Relaxed structures from a DFT study of Rh on Mg's site in MgZn7Se8 (F-43m)

They can include metastable forms and reference structures, such as a clean host or a free molecule. Learned potentials proposed many of the starting structures, and made any amorphous part.

A periodic cell (Mg3RhSe32Zn28, charge +1, atomic moments summing to 1.6 μB), relaxed in r2SCAN:
64
Lattice="0 11.4043 0 -11.4043 0 0 0 0 11.4043" pbc="T T T"
Zn -5.697 0.004 0.006
Zn -2.891 2.887 0.05
Zn -11.396 5.702 0.005
Mg -5.701 5.7 0.009
Zn -8.516 8.507 0.041
Se -9.994 1.416 1.319
Se -4.287 1.432 1.434
Se -1.433 4.299 1.428
Se -9.968 7.113 1.432
Se -7.11 9.97 1.425
Se -1.418 9.981 1.377
Se -7.176 4.226 1.46
Se -4.236 7.168 1.465
Zn -2.844 0.005 2.818
Zn -0.045 2.831 2.811
Zn -11.394 8.553 2.819
Zn -8.579 11.358 2.808
Zn -5.725 2.841 2.869
Zn -8.558 5.678 2.871
Zn -2.858 5.72 2.878
Zn -5.685 8.55 2.876
Se -7.208 1.438 4.215
Se -9.964 4.198 4.218
Se -1.448 7.188 4.238
Se -4.215 9.956 4.237
Se -1.414 1.405 4.254
Se -4.273 4.263 4.275
Se -7.133 7.128 4.276
Se -9.997 9.987 4.255
Zn -11.397 0.006 5.712
Mg -5.7 0.001 5.693
Zn -8.579 2.824 5.709
Zn -2.833 2.833 5.688
Mg -11.403 5.704 5.695
Zn -5.701 5.693 5.694
Zn -8.561 8.57 5.685
Zn -2.836 8.568 5.72
Se -7.132 4.264 7.106
Se -4.269 7.129 7.116
Se -9.984 1.417 7.158
Se -4.208 1.448 7.174
Se -1.445 4.223 7.16
Se -9.949 7.194 7.171
Se -7.174 9.956 7.161
Se -1.405 9.996 7.156
Zn -5.688 2.855 8.53
Zn -8.538 5.713 8.527
Zn -2.847 5.689 8.531
Zn -5.7 8.556 8.53
Zn -8.54 0.017 8.577
Zn -11.382 2.863 8.575
Zn -0.02 8.558 8.59
Zn -2.839 11.382 8.593
Se -4.239 4.245 9.936
Se -7.15 7.163 9.932
Se -7.101 1.433 9.968
Se -1.422 1.474 10.042
Se -9.966 4.303 9.964
Se -1.425 7.116 9.978
Se -9.931 9.975 10.035
Se -4.28 9.977 9.981
Zn -8.528 2.876 11.343
Rh -11.396 0.005 11.358
Zn -2.866 8.53 11.376

A periodic cell (Mg3RhSe32Zn28, charge +3), relaxed in r2SCAN:
64
Lattice="0 11.4043 0 -11.4043 0 0 0 0 11.4043" pbc="T T T"
Mg -5.696 5.712 0.015
Zn -0.017 5.688 0.001
Zn -2.894 2.883 0.078
Zn -8.523 8.511 0.081
Se -1.32 10.087 1.314
Se -10.034 1.371 1.409
Se -4.302 1.431 1.416
Se -1.432 4.284 1.428
Se -9.979 7.105 1.418
Se -4.201 7.209 1.441
Se -7.121 9.978 1.426
Se -7.187 4.222 1.454
Zn -2.875 0.102 2.86
Zn -5.722 2.864 2.87
Zn -0.081 2.882 2.89
Zn -8.544 5.685 2.872
Zn -2.87 5.724 2.86
Zn -11.302 8.532 2.869
Zn -5.683 8.54 2.863
Zn -8.522 11.323 2.894
Se -7.191 1.461 4.231
Se -9.951 4.219 4.23
Se -1.45 7.208 4.194
Se -4.2 9.962 4.194
Se -1.429 1.432 4.291
Se -4.281 4.288 4.273
Se -7.124 7.132 4.272
Se -9.98 9.984 4.297
Zn -8.565 2.849 5.722
Zn -2.877 2.868 5.713
Zn -5.721 5.694 5.71
Mg -0.026 5.712 5.692
Zn -8.544 8.532 5.718
Zn -2.869 8.543 5.678
Mg -5.695 11.387 5.692
Zn -0.018 11.402 5.712
Se -9.996 1.413 7.131
Se -7.139 4.272 7.133
Se -4.28 7.132 7.115
Se -1.432 9.975 7.119
Se -4.232 1.46 7.185
Se -1.458 4.22 7.184
Se -9.952 7.175 7.185
Se -7.187 9.951 7.183
Zn -8.542 0.051 8.533
Zn -11.352 2.87 8.532
Zn -2.877 5.69 8.535
Zn -5.722 8.533 8.539
Zn -0.083 8.512 8.521
Zn -2.894 11.324 8.519
Zn -5.724 2.85 8.553
Zn -8.567 5.683 8.555
Se -4.231 4.219 9.943
Se -7.193 7.174 9.943
Se -7.142 1.42 9.984
Se -1.407 1.367 10.034
Se -9.995 4.271 9.99
Se -1.428 7.111 9.972
Se -10.04 9.998 10.036
Se -4.302 9.985 9.972
Zn -2.874 8.541 11.301
Rh -11.366 0.044 11.368
Zn -5.725 0 11.401
Zn -8.541 2.871 11.354

A periodic cell (Mg3RhSe32Zn28, charge -1, atomic moments summing to 1.7 μB), relaxed in r2SCAN:
64
Lattice="0 11.4043 0 -11.4043 0 0 0 0 11.4043" pbc="T T T"
Zn -8.579 2.823 0.003
Zn -2.861 8.535 0.026
Rh -0.128 11.281 0.114
Se -9.991 1.414 1.351
Se -4.25 1.429 1.411
Se -7.162 4.237 1.446
Se -1.409 4.277 1.407
Se -9.971 7.149 1.411
Se -7.126 9.994 1.407
Se -4.274 7.128 1.464
Se -1.55 9.846 1.564
Zn -8.596 0.04 2.784
Zn -11.364 2.808 2.786
Zn -5.694 2.84 2.825
Zn -8.558 5.705 2.824
Zn -2.843 5.681 2.838
Zn -5.722 8.557 2.837
Zn -0.017 8.528 2.874
Zn -2.87 11.381 2.872
Se -7.162 1.454 4.219
Se -9.946 4.24 4.22
Se -1.412 1.431 4.251
Se -4.271 4.263 4.267
Se -7.136 7.128 4.269
Se -1.468 7.125 4.275
Se -4.276 9.932 4.273
Se -9.969 9.989 4.251
Zn -11.389 0.01 5.688
Mg -5.713 0.014 5.711
Zn -2.826 2.844 5.691
Zn -8.549 2.85 5.678
Mg -11.385 5.689 5.713
Zn -5.696 5.699 5.692
Zn -8.554 8.576 5.69
Zn -2.842 8.559 5.721
Se -9.962 1.437 7.114
Se -7.12 4.281 7.119
Se -4.273 7.128 7.134
Se -1.409 9.994 7.125
Se -4.221 1.456 7.158
Se -1.45 4.242 7.16
Se -9.944 7.183 7.158
Se -7.158 9.952 7.162
Zn -5.678 2.852 8.548
Zn -8.546 5.726 8.547
Zn -2.788 0.041 8.593
Zn -0.007 2.826 8.573
Zn -2.826 5.711 8.559
Zn -11.362 8.615 8.592
Zn -5.687 8.576 8.56
Zn -8.577 11.39 8.575
Se -4.221 4.242 9.945
Se -7.16 7.184 9.946
Se -7.115 1.437 9.96
Se -1.354 1.42 9.982
Se -9.961 4.287 9.959
Se -1.41 7.152 9.971
Se -9.987 10.048 9.985
Se -4.246 9.989 9.973
Zn -5.689 0.011 11.387
Zn -2.788 2.809 11.362
Zn -11.388 5.71 11.387
Mg -5.714 5.689 11.386
Zn -8.595 8.616 11.363

A periodic cell (Mg3RhSe32Zn28, charge -3), relaxed in r2SCAN with forces of up to 0.23 eV/Å left:
64
Lattice="0 11.4043 0 -11.4043 0 0 0 0 11.4043" pbc="T T T"
Zn -2.662 2.673 0.033
Zn -8.523 2.831 0.018
Zn -2.758 8.615 0.079
Rh -0.193 0.441 0.186
Se -4.279 1.409 1.419
Se -1.407 4.3 1.408
Se -9.962 7.152 1.41
Se -4.226 7.159 1.442
Se -7.11 9.958 1.415
Se -1.386 10.082 1.385
Se -9.811 1.452 1.46
Se -7.117 4.285 1.462
Zn -0.032 2.68 2.67
Zn -5.674 2.863 2.826
Zn -8.582 5.687 2.84
Zn -2.819 5.713 2.82
Zn -5.695 8.528 2.826
Zn -0.077 8.619 2.759
Zn -2.81 11.357 2.81
Zn -8.512 0.026 2.851
Se -9.987 4.217 4.201
Se -1.442 7.159 4.225
Se -4.247 9.918 4.246
Se -9.961 9.97 4.244
Se -1.418 1.409 4.28
Se -7.107 1.487 4.263
Se -4.255 4.299 4.257
Se -7.131 7.118 4.273
Zn -8.578 2.857 5.67
Zn -2.824 2.863 5.676
Mg -11.379 5.717 5.68
Zn -5.706 5.692 5.705
Zn -8.571 8.543 5.699
Zn -2.827 8.527 5.693
Zn -11.381 11.385 5.698
Mg -5.71 11.376 5.707
Se -9.948 1.417 7.111
Se -4.267 1.487 7.105
Se -7.124 4.265 7.125
Se -1.46 4.283 7.119
Se -4.272 7.116 7.131
Se -1.417 9.956 7.109
Se -9.943 7.165 7.184
Se -7.171 9.923 7.172
Zn -2.861 0.019 8.507
Zn -0.013 2.828 8.525
Zn -5.669 2.857 8.58
Zn -8.562 5.675 8.56
Zn -2.841 5.684 8.583
Zn -5.699 8.541 8.569
Zn -8.641 11.314 8.642
Zn -11.305 8.674 8.656
Se -1.466 1.446 9.8
Se -7.185 7.164 9.942
Se -7.112 1.418 9.95
Se -4.2 4.214 9.99
Se -9.974 4.251 9.975
Se -1.409 7.151 9.961
Se -4.246 9.966 9.963
Se -10.15 10.196 10.15
Zn -8.656 8.673 11.305
Zn -11.388 5.727 11.388
Mg -5.678 5.716 11.377
Zn -5.697 11.386 11.381

A periodic cell (Mg3RhSe32Zn28, charge -2, atomic moments summing to 0.9 μB), relaxed in r2SCAN with forces of up to 0.22 eV/Å left:
64
Lattice="0 11.4043 0 -11.4043 0 0 0 0 11.4043" pbc="T T T"
Zn -8.55 2.826 0.037
Rh -0.082 0.159 0.084
Zn -2.818 8.581 0.055
Se -9.876 1.431 1.448
Se -4.249 1.428 1.405
Se -1.4 4.244 1.399
Se -9.975 7.143 1.414
Se -7.101 9.981 1.423
Se -1.416 9.962 1.416
Se -7.127 4.268 1.466
Se -4.236 7.131 1.454
Zn -11.32 2.803 2.808
Zn -5.673 2.851 2.826
Zn -8.544 5.724 2.828
Zn -2.822 5.671 2.822
Zn -5.685 8.536 2.83
Zn -0.053 8.581 2.817
Zn -2.807 11.349 2.806
Zn -8.526 0.038 2.852
Se -1.406 1.427 4.249
Se -9.924 4.269 4.241
Se -1.454 7.132 4.235
Se -4.238 9.93 4.237
Se -7.116 1.484 4.263
Se -4.262 4.283 4.262
Se -7.126 7.144 4.279
Se -9.961 9.976 4.253
Zn -8.55 2.858 5.701
Zn -2.826 2.85 5.673
Mg -11.388 5.717 5.707
Zn -5.694 5.708 5.692
Zn -2.83 8.536 5.684
Zn -8.573 8.564 5.71
Zn -11.385 11.401 5.68
Mg -5.701 11.381 5.701
Se -9.966 1.431 7.114
Se -4.263 1.484 7.116
Se -7.13 4.304 7.129
Se -1.465 4.268 7.128
Se -4.279 7.143 7.125
Se -1.423 9.981 7.101
Se -9.955 7.184 7.188
Se -7.171 9.944 7.169
Zn -2.852 0.038 8.526
Zn -5.702 2.858 8.548
Zn -2.828 5.724 8.543
Zn -0.036 2.826 8.551
Zn -8.58 5.704 8.579
Zn -11.369 8.648 8.623
Zn -5.711 8.564 8.57
Zn -8.604 11.371 8.605
Se -1.447 1.428 9.877
Se -4.241 4.268 9.923
Se -7.113 1.431 9.966
Se -9.975 4.25 9.976
Se -1.415 7.144 9.975
Se -7.188 7.185 9.954
Se -4.253 9.975 9.96
Se -10.05 10.091 10.05
Zn -2.808 2.802 11.318
Zn -11.39 5.702 11.39
Mg -5.707 5.717 11.387
Zn -8.623 8.648 11.368
Zn -5.679 11.401 11.384

A periodic cell (Mg3RhSe32Zn28, atomic moments summing to 2.5 μB), relaxed in r2SCAN with forces of up to 0.26 eV/Å left:
64
Lattice="0 11.4043 0 -11.4043 0 0 0 0 11.4043" pbc="T T T"
Zn -2.844 2.84 0.01
Zn -8.565 8.56 0.012
Se -4.278 1.426 1.424
Se -7.163 4.237 1.45
Se -1.423 4.28 1.423
Se -9.977 7.123 1.426
Se -7.121 9.979 1.424
Se -1.44 9.964 1.439
Se -9.95 1.453 1.451
Se -4.227 7.173 1.451
Zn -2.839 0.006 2.839
Zn -5.706 2.849 2.849
Zn -0.008 2.842 2.843
Zn -8.55 5.692 2.848
Zn -2.851 5.705 2.85
Zn -5.694 8.549 2.849
Zn -11.397 8.566 2.838
Zn -8.561 11.393 2.843
Se -7.166 1.456 4.234
Se -9.945 4.235 4.236
Se -1.452 7.171 4.228
Se -4.23 9.948 4.23
Se -1.421 1.425 4.274
Se -4.272 4.275 4.272
Se -7.125 7.128 4.271
Se -9.974 9.978 4.276
Zn -8.556 2.843 5.7
Zn -2.846 2.845 5.701
Mg -11.403 5.706 5.697
Zn -5.701 5.699 5.699
Zn -2.85 8.549 5.694
Zn -8.553 8.551 5.704
Zn -11.402 11.401 5.701
Mg -5.697 11.403 5.697
Se -9.977 1.424 7.124
Se -7.125 4.274 7.122
Se -4.271 7.127 7.124
Se -1.424 9.978 7.12
Se -4.231 1.455 7.164
Se -1.45 4.234 7.159
Se -9.946 7.17 7.168
Se -7.165 9.95 7.162
Zn -5.7 2.845 8.55
Zn -2.848 5.689 8.547
Zn -5.708 8.549 8.549
Zn -8.561 0.003 8.56
Zn -11.398 2.841 8.56
Zn -8.553 5.699 8.551
Zn -0.012 8.561 8.563
Zn -2.842 11.391 8.562
Se -4.236 4.234 9.944
Se -7.169 7.168 9.946
Se -9.951 9.952 9.95
Se -7.124 1.426 9.974
Se -1.451 1.452 9.95
Se -9.975 4.278 9.974
Se -1.426 7.123 9.973
Se -4.279 9.977 9.972
Rh -11.393 0.009 11.394
Zn -8.561 2.841 11.394
Zn -11.403 5.698 11.401
Mg -5.696 5.706 11.403
Zn -2.837 8.566 11.393
Zn -5.703 11.403 11.401

A periodic cell (Mg3RhSe32Zn28, charge +2, atomic moments summing to 0.8 μB), relaxed in r2SCAN:
64
Lattice="0 11.4043 0 -11.4043 0 0 0 0 11.4043" pbc="T T T"
Mg -5.701 5.702 0.001
Rh -0.007 11.396 0.013
Zn -2.854 2.852 0.053
Zn -8.55 8.545 0.054
Se -10.003 1.402 1.332
Se -4.277 1.419 1.42
Se -7.176 4.222 1.448
Se -1.421 4.288 1.417
Se -9.981 7.123 1.423
Se -7.115 9.982 1.416
Se -1.414 9.988 1.408
Se -4.237 7.167 1.466
Zn -0.052 2.853 2.843
Zn -8.551 11.351 2.84
Zn -2.878 0.03 2.872
Zn -5.71 2.851 2.853
Zn -8.545 5.687 2.853
Zn -2.87 5.698 2.872
Zn -11.373 8.524 2.871
Zn -5.705 8.534 2.872
Se -7.186 1.448 4.209
Se -9.952 4.217 4.21
Se -1.463 7.168 4.236
Se -4.234 9.94 4.237
Se -1.416 1.415 4.265
Se -4.277 4.261 4.282
Se -7.138 7.122 4.282
Se -9.983 9.983 4.264
Zn -11.391 0.006 5.697
Zn -2.841 2.841 5.702
Zn -8.541 2.858 5.683
Zn -5.706 5.692 5.701
Mg -0.002 5.702 5.703
Zn -2.866 8.536 5.707
Zn -8.554 8.558 5.702
Mg -5.702 11.4 5.704
Se -9.967 1.436 7.106
Se -7.125 4.276 7.123
Se -4.28 7.119 7.132
Se -1.415 9.985 7.119
Se -4.205 1.449 7.185
Se -1.447 4.218 7.175
Se -9.951 7.197 7.184
Se -7.184 9.956 7.178
Zn -8.532 0.064 8.532
Zn -11.339 2.872 8.53
Zn -5.682 2.86 8.536
Zn -8.54 5.719 8.535
Zn -2.847 5.688 8.539
Zn -5.708 8.553 8.538
Zn -0.053 8.553 8.559
Zn -2.844 11.35 8.559
Se -4.21 4.219 9.947
Se -7.182 7.193 9.945
Se -7.107 1.438 9.963
Se -1.334 1.397 10.012
Se -9.964 4.297 9.963
Se -1.424 7.125 9.982
Se -4.274 9.978 9.98
Se -10.007 10.066 10.013
Zn -8.527 2.877 11.335
Zn -5.704 0.006 11.389
Zn -11.393 5.696 11.392
Zn -2.878 8.523 11.372

A periodic cell (Mg3RhSe32Zn28, charge -1, atomic moments summing to 1.7 μB), relaxed in r2SCAN:
64
Lattice="0 11.4043 0 -11.4043 0 0 0 0 11.4043" pbc="T T T"
Zn -8.558 2.806 0.043
Zn -2.779 8.621 0.032
Se -4.265 1.422 1.416
Se -1.403 4.231 1.403
Se -7.14 4.266 1.448
Se -9.979 7.144 1.409
Se -4.201 7.175 1.441
Se -7.106 9.966 1.42
Se -1.354 10.06 1.358
Se -9.843 1.418 1.548
Zn -11.355 2.807 2.837
Zn -5.686 2.855 2.832
Zn -8.554 5.718 2.831
Zn -2.816 5.688 2.816
Zn -5.677 8.538 2.837
Zn -0.031 8.619 2.783
Zn -2.797 11.371 2.799
Zn -8.481 11.381 2.905
Se -9.938 4.267 4.245
Se -1.442 7.173 4.202
Se -4.221 9.947 4.222
Se -1.416 1.423 4.267
Se -7.119 1.486 4.278
Se -4.253 4.288 4.252
Se -7.118 7.135 4.272
Se -9.958 9.959 4.274
Zn -8.56 2.864 5.716
Zn -2.833 2.856 5.686
Mg -11.397 5.737 5.691
Zn -5.687 5.702 5.689
Zn -8.559 8.535 5.727
Zn -2.837 8.538 5.677
Zn -11.389 11.395 5.687
Mg -5.696 11.381 5.694
Se -9.973 1.423 7.123
Se -4.282 1.488 7.116
Se -7.129 4.3 7.13
Se -1.449 4.269 7.139
Se -4.271 7.136 7.12
Se -1.42 9.967 7.106
Se -9.954 7.168 7.194
Se -7.17 9.949 7.171
Zn -2.91 11.381 8.476
Zn -0.043 2.809 8.554
Zn -5.716 2.864 8.564
Zn -8.581 5.682 8.581
Zn -2.831 5.72 8.556
Zn -5.727 8.536 8.561
Zn -11.369 8.623 8.61
Zn -8.599 11.373 8.599
Se -1.554 1.424 9.834
Se -4.246 4.269 9.94
Se -7.123 1.422 9.975
Se -9.986 4.226 9.985
Se -1.407 7.144 9.98
Se -7.193 7.168 9.955
Se -4.272 9.959 9.959
Se -10.036 10.06 10.037
Rh -0.003 0.305 11.397
Zn -2.837 2.808 11.354
Zn -11.394 5.686 11.396
Mg -5.692 5.737 11.399
Zn -8.61 8.623 11.37
Zn -5.686 11.395 11.39

A periodic cell (Mg7RhSe64Zn56, charge +1, atomic moments summing to 1.6 μB), relaxed in r2SCAN:
128
Lattice="-11.4043 0 11.4043 0 11.4043 11.4043 -11.4043 11.4043 0" pbc="T T T"
Zn -2.888 2.89 0.037
Zn -8.514 8.509 0.064
Zn -5.721 2.862 2.873
Zn -8.536 5.676 2.877
Zn -2.862 5.722 2.872
Zn -5.678 8.538 2.873
Se -9.988 9.976 4.244
Se -12.826 12.815 4.237
Se -4.277 4.275 4.276
Se -7.124 7.122 4.279
Zn -2.851 2.845 5.679
Zn -8.554 2.85 5.717
Zn -5.701 5.703 5.701
Zn -8.56 8.552 5.684
Zn -2.849 8.554 5.716
Zn -11.411 11.396 5.684
Zn -8.571 14.241 5.68
Se -7.125 4.276 7.125
Se -4.279 7.123 7.123
Se -9.952 7.163 7.142
Se -7.173 9.944 7.14
Se -12.833 9.975 7.112
Se -9.991 12.817 7.109
Se -15.642 12.855 7.14
Se -12.862 15.633 7.136
Zn -5.682 2.861 8.525
Zn -8.545 5.722 8.528
Zn -2.865 5.675 8.521
Zn -5.728 8.541 8.527
Zn -11.405 8.556 8.541
Zn -14.254 11.405 8.542
Zn -8.566 11.396 8.538
Zn -11.416 14.243 8.537
Zn -5.718 14.248 8.54
Zn -8.568 17.098 8.545
Zn -8.572 0.034 8.593
Zn -11.393 2.857 8.586
Zn -17.106 8.554 8.554
Zn -0.039 8.557 8.581
Zn -2.857 11.396 8.583
Se -7.166 7.159 9.944
Se -9.951 9.941 9.938
Se -12.865 12.855 9.939
Se -15.646 15.64 9.939
Se -9.976 4.3 9.973
Se -12.836 7.132 9.969
Se -15.677 9.973 9.969
Se -4.308 9.969 9.965
Se -18.511 12.834 9.975
Se -7.143 12.824 9.967
Se -9.985 15.665 9.967
Se -12.842 18.494 9.965
Zn -2.895 8.511 11.337
Zn -8.525 2.889 11.357
Zn -11.409 5.726 11.402
Mg -5.704 5.696 11.395
Zn -14.256 8.554 11.406
Zn -8.561 8.554 11.4
Zn -17.088 11.399 11.404
Mg -11.406 11.4 11.405
Zn -5.73 11.402 11.398
Zn -14.254 14.249 11.398
Zn -8.56 14.252 11.404
Zn -11.406 17.081 11.399
Mg -5.706 17.104 11.405
Rh -11.409 22.801 11.41
Se -12.825 21.344 12.734
Se -12.841 4.296 12.827
Se -9.985 7.134 12.836
Se -18.507 9.966 12.84
Se -7.141 9.977 12.835
Se -21.363 12.833 12.765
Se -15.676 12.825 12.833
Se -4.301 12.833 12.825
Se -12.832 15.669 12.833
Se -9.969 18.49 12.838
Se -15.647 7.155 12.861
Se -12.866 9.942 12.867
Se -9.947 12.861 12.867
Se -18.57 15.646 12.867
Se -7.161 15.64 12.862
Se -15.649 18.566 12.862
Zn -11.433 2.852 14.216
Zn -5.717 8.552 14.25
Zn -19.963 11.386 14.224
Zn -2.846 11.428 14.204
Zn -11.379 19.947 14.222
Zn -8.565 5.705 14.253
Zn -11.413 8.558 14.266
Zn -14.253 11.4 14.263
Zn -8.561 11.41 14.265
Zn -17.11 14.246 14.254
Zn -11.401 14.251 14.263
Zn -14.257 17.098 14.252
Se -18.586 12.85 15.624
Se -21.366 15.625 15.618
Se -12.861 18.58 15.619
Se -15.626 21.354 15.608
Se -12.861 7.161 15.664
Se -15.641 9.943 15.663
Se -9.986 9.981 15.693
Se -12.83 12.826 15.691
Se -7.166 12.857 15.665
Se -9.947 15.637 15.664
Se -15.683 15.673 15.683
Se -18.547 18.537 15.688
Zn -8.568 8.561 17.118
Mg -17.109 11.411 17.103
Zn -11.409 11.406 17.116
Zn -14.256 14.251 17.116
Mg -22.799 17.104 17.105
Zn -17.118 17.101 17.099
Mg -11.417 17.103 17.104
Zn -14.254 19.96 17.093
Mg -17.108 22.794 17.106
Se -18.551 15.672 18.517
Se -15.688 18.535 18.519
Se -12.832 9.986 18.559
Se -9.992 12.826 18.562
Se -15.639 12.854 18.582
Se -12.863 15.632 18.587
Se -21.367 18.587 18.593
Se -18.598 21.358 18.601
Zn -14.26 17.113 19.953
Se -15.657 15.643 21.336
Se -18.577 18.564 21.343
Se -12.85 12.837 21.439
Se -21.395 21.359 21.484

A periodic cell (Mg7RhSe64Zn56, charge +3), relaxed in r2SCAN:
128
Lattice="-11.4043 0 11.4043 0 11.4043 11.4043 -11.4043 11.4043 0" pbc="T T T"
Zn -2.884 2.892 0.094
Zn -8.504 8.516 0.076
Zn -2.89 0.102 2.891
Zn -5.729 2.878 2.876
Zn -0.085 2.893 2.889
Zn -8.531 5.68 2.873
Zn -2.876 5.728 2.878
Zn -11.31 8.524 2.885
Zn -5.68 8.531 2.876
Zn -8.516 11.328 2.883
Se -4.279 4.275 4.282
Se -7.127 7.123 4.28
Se -9.974 9.983 4.297
Se -12.824 12.83 4.303
Zn -8.53 2.877 5.677
Zn -2.874 2.878 5.729
Zn -5.704 5.704 5.706
Zn -8.529 8.532 5.726
Zn -2.875 8.531 5.681
Zn -14.234 8.566 5.709
Mg -17.102 11.405 5.701
Zn -11.399 11.406 5.747
Zn -8.553 14.247 5.714
Mg -11.398 17.1 5.701
Se -7.126 4.274 7.128
Se -4.278 7.123 7.13
Se -12.827 9.976 7.137
Se -9.97 12.833 7.136
Se -9.951 7.157 7.157
Se -7.156 9.952 7.157
Se -15.647 12.854 7.16
Se -12.853 15.648 7.161
Zn -8.505 0.086 8.509
Zn -11.31 2.884 8.526
Zn -5.676 2.877 8.531
Zn -8.528 5.73 8.528
Zn -2.872 5.68 8.531
Zn -5.726 8.532 8.53
Zn -0.07 8.516 8.509
Zn -2.877 11.323 8.522
Zn -14.241 5.716 8.557
Zn -17.081 8.559 8.558
Zn -11.393 8.556 8.558
Zn -14.248 11.412 8.56
Zn -8.554 11.397 8.557
Zn -5.708 14.247 8.558
Zn -11.409 14.251 8.559
Zn -8.554 17.09 8.559
Se -9.941 9.944 9.944
Se -12.86 12.862 9.947
Se -9.975 4.302 9.982
Se -12.831 7.135 9.976
Se -7.156 7.157 9.954
Se -15.67 9.974 9.978
Se -4.297 9.981 9.977
Se -18.504 12.827 9.981
Se -7.133 12.834 9.973
Se -15.646 15.648 9.955
Se -9.972 15.673 9.975
Se -12.822 18.512 9.977
Zn -8.518 2.888 11.318
Zn -2.884 8.524 11.312
Zn -11.403 5.749 11.405
Zn -14.251 8.556 11.415
Zn -8.556 8.557 11.397
Zn -17.062 11.404 11.407
Mg -11.403 11.4 11.406
Zn -5.745 11.406 11.401
Zn -14.248 14.25 11.399
Zn -8.556 14.251 11.411
Mg -17.104 17.103 11.408
Zn -11.401 17.067 11.403
Rh -11.392 22.77 11.406
Se -12.826 4.301 12.832
Se -9.974 7.136 12.835
Se -18.509 9.978 12.829
Se -7.133 9.977 12.831
Se -21.456 12.772 12.756
Se -15.67 12.831 12.835
Se -4.302 12.83 12.828
Se -12.827 15.672 12.831
Se -9.974 18.513 12.824
Se -12.789 21.444 12.786
Se -15.652 7.155 12.859
Se -12.864 9.942 12.867
Se -9.944 12.862 12.863
Se -18.589 15.618 12.867
Se -7.159 15.649 12.855
Se -15.617 18.59 12.861
Zn -8.555 5.719 14.245
Zn -5.706 8.567 14.238
Zn -14.237 17.102 14.242
Zn -11.412 8.556 14.254
Zn -14.252 11.395 14.256
Zn -8.557 11.412 14.251
Zn -17.088 14.251 14.25
Zn -11.395 14.25 14.252
Se -18.587 12.867 15.62
Se -21.338 15.62 15.62
Se -9.952 15.649 15.649
Se -12.856 18.591 15.621
Se -15.618 21.347 15.622
Se -12.856 7.155 15.655
Se -15.652 9.949 15.654
Se -9.975 9.974 15.673
Se -12.832 12.831 15.674
Se -7.158 12.854 15.651
Se -15.673 15.686 15.679
Se -18.522 18.533 15.674
Zn -8.555 8.561 17.085
Mg -17.103 11.416 17.109
Zn -11.405 11.404 17.064
Zn -14.245 14.251 17.095
Zn -17.098 17.113 17.101
Mg -11.408 17.102 17.109
Se -12.825 9.976 18.513
Se -9.976 12.826 18.509
Se -18.52 15.682 18.526
Se -15.67 18.531 18.526
Se -15.612 12.865 18.594
Se -12.86 15.614 18.597
Se -21.336 18.583 18.582
Se -18.581 21.339 18.585
Se -15.613 15.618 21.345
Se -18.578 18.584 21.341
Se -21.413 21.434 21.418
Se -12.749 12.762 21.47
Mg -17.101 17.099 22.804
